Simulation summary

crystal & space group & method & mean atomic volume [Å3/atom] \\
\hline
zinc-blende SiGe & F-43m & MACE-MPA-0 (machine-learned potential) & 22 \\
NaTlGa2Te4 & #97 & WC & 28 \\